We ran PBEsol on KLaMg₂O₄ [P4/mmm, no. 123] (+1.5% (001) biaxial strain) and found that its electron effective mass is 0.33 m₀. We ran PBE+D3(BJ) on ordered W₀.₅Mo₀.₅S₁.₂₅Te₀.₇₅ [Cm, no. 8] (-0.75% (010) biaxial strain) (remark: doubtful) and found that its electron effective mass is 0.60 m₀. We ran rev-vdW-DF2 on MnI2 [C2/m] (remark: doubtful) and found that its electron effective mass is 1.39 m₀. We ran PBE on Al₃P₂As [P3m1, no. 156] and found that its electron effective mass is 0.33 m₀. When ScCu₂GaO₄ [P3̄m1, no. 164] (at p = 6 GPa) is calculated with PBE, the electron effective mass is 0.47 m₀. When Zr3Si5C8 [P3m1] (-1% uniaxial strain along [0001]) is calculated with LDA, the electron effective mass is 0.91 m₀. We ran AM05 on ordered Hf₀.₅Zr₀.₅O₂ [P4̄m2, no. 115] (shear strain of +1.12% between the [110] and [001] directions) and found that its electron effective mass is 0.81 m₀. When marcasite-type RuP₂ (+3% [100] uniaxial strain) is calculated with PBEsol (remark: doubtful: the gap is so narrow that the bands may be inverted), the electron effective mass is 0.58 m₀. When Sc₂In₂Al₃N₇ [Cm, no. 8] is calculated with PBEsol (remark: doubtful), the electron effective mass is 0.63 m₀. When Al4AsSb3 [I-42m] (+2.4% biaxial strain in the (001) plane, other dimensions held) is calculated with PBE+D3(BJ), the electron effective mass is 0.10 m₀. When GeC₇ [P4̄3m, no. 215] (+1% (001) biaxial strain) is calculated with PBE, the electron effective mass is 0.42 m₀. We ran r²SCAN on ordered Ge₀.₂₅Si₀.₇₅O₂ [C2, no. 5] and found that its electron effective mass is 0.58 m₀.